With r2SCAN+U+rVV10, we obtain for Sr₂CoO₂I₂ in I4/mmm (temperature: 300) (remark: without scattering by spins) a lattice thermal conductivity along the most conductive direction at 300 K (dispersion-corrected r2SCAN+U) of 3.9 W/(m·K), an average κL at 300 K without isotope scattering (r2SCAN+U, phonon BTE) of 2.82 W/(m·K), a r2SCAN+U phonon thermal conductivity in the a direction at 300 K from Boltzmann transport theory of 3.89 W/(m·K), a b-axis κL at 300 K from the phonon BTE with r2SCAN+U of 3.89 W/(m·K) and a κph ∥ c (300 K, BTE, r2SCAN with Hubbard U) of 0.66 W/(m·K).